Computed values

CeLuNp₂O₆ [No. 146] / r²SCAN / magnetic moment 0.0 μB/atom
EuCrO₂ [No. 123] / HSE / magnetic moment 0.0 μB/atom